Calculated properties

We ran PET-OMAD-S (machine-learned potential) on hexagonal TiMoInC [P-6m2, hexagonal] and found that its minimum optical phonon frequency ω_min at the Γ point (imaginary modes negative) is 67.48 cm^-1.

When tetragonal YPd6Ga [P4/mmm, tetragonal] is calculated with MACE-MPA-0 (machine-learned potential), the minimum optical phonon frequency ω_min at the Γ point (imaginary modes negative) is 75.32 cm^-1.

When Zr2SSeTe2 [P3m1] is calculated with rev-vdW-DF2, the minimum optical phonon frequency ω_min at the Γ point (imaginary modes negative) is 24.98 cm^-1.

When hexagonal Si5C [P-6m2, hexagonal] ([1-100] axis strained uniaxially by -2%) is calculated with DFT (PBEsol), the minimum optical phonon frequency ω_min at the Γ point (imaginary modes negative) is 63.06 cm^-1.